Simulation summary

formula; case; method; remark; binding energy of occupied level 23 counted down from the HOMO, degenerate levels counted once [eV]
gaseous BuPO3H2; name: butylphosphonic acid; G0W0@ωB97X-D3(BJ)//ωB97X-D3(BJ); not checked against measurements; 33.5